First-principles data

Formula, Method, Remark, Result
isolated Cu adatom at the B-type step (triangular microfacet) on Au(111), r²SCAN+rVV10, -, minimum Au distance at the step's foot 2.46 Å; QTAIM charge at the foot of the step 0.35 e; size of the Hirshfeld local spin moment at the step foot 0.00 μB
a single Co adatom on one layer of pseudomorphic Au on Ru(0001), r²SCAN+rVV10, the added element's arrangement is assumed, "shortest distance to an Au atom at the transition state of the lowest-barrier hop 2.51 Å; elevation above the unadsorbed surface's outermost atom at the activated state of the easiest hop 1.99 Å; net Bader charge at the saddle point of the lowest-energy hopping path 0.46 e; abs(ms) of the adatom from Hirshfeld partitioning, saddle point of the lowest-barrier hop 2.18 μB"